## A15 trivanadium silicide
DFT (r2SCAN) results
remark: the magnetic order is undecided
net magnetic moment: 0.2 μB per atom

## Cu$_4$NiMn$_7$O$_{16}$ [C222$_1$]
r2SCAN+U results
formation energy: -1.6 eV per atom

## Ca2SeS [R-3m]
the study of doping limits (r2SCAN+rVV10, against HSE06's band edges) results
p-type doping limit above the valence-band top: -0.52 eV
n-type doping limit below the conduction-band bottom: -1.30 eV
higher doping limit: -0.52 eV

## Ir9HgSn8Bi2 [R-3m]
DFT (r2SCAN) results
volume: 21 Å³ per atom

## Ni$_6$SiO$_8$ [Fm-3m]
r2SCAN+U results
theoretical band gap: 3.5 eV

## BaLa2O4 [Pnma]
DFT (r2SCAN) results
scattering efficiency of the strongest Raman line above 50 cm⁻¹: 60.9 10⁻⁹ per cm and steradian
scattering efficiency of all the Raman lines above 50 cm⁻¹, longitudinal ones aside: 537.6 10⁻⁹ per cm and steradian
share of the strongest Raman line in the spectrum's area: 11 %
highest vibration at Γ, without the longitudinal shift: 538 cm⁻¹

## Mg$_{10}$Ni$_5$Sc$_4$O$_{21}$ [C2/m]
hybrid DFT (HSE06) results
volume: 10 Å³ per atom

## (010)-oriented AcRhSi$_3$ surface [C2/m]
DFT (r2SCAN) results
work function: 3.7 eV

## K$_{12}$BaY$_{13}$BiS$_{25}$ [P1]
DFT (r2SCAN) results
volume: 26 Å³ per atom

## In$_2$TeS$_4$ [I4/m]
r2SCAN+rVV10 results
density: 4.51 g/cm³
energy above competing phases: 48 meV/atom
cohesive energy: 3.38 eV/atom

## TiVSb4 [P2/m], (100) surface
DFT (r2SCAN) results
surface energy: 0.7 J/m²

## KSc$_{18}$B$_{30}$Sb$_6$ [P-31m]
DFT (r2SCAN) results
density: 4.23 g/cm³
energy above competing phases: 68 meV/atom
cohesive energy: 5.80 eV/atom
states at Fermi level: 0.35 per eV per atom